DFT results

Q: What does LAK on r2SCAN geometries give for an O atom (bonded to 1 In, 1 Ga and 1 Zn; 2.80 Å from the defect) at an O vacancy (charge 0; the missing O was bonded to 1 In, 1 Ga and 2 Zn; nearest metals In at 1.7 Å, Zn at 1.9 Å, Zn at 2.1 Å, Ga at 2.6 Å and In at 3.3 Å) in amorphous InGaZnO4 (remark: such values missed their lab check; a learned potential made the glass)?
A: The ¹⁷O quadrupolar coupling constant C_Q is 5.01 MHz.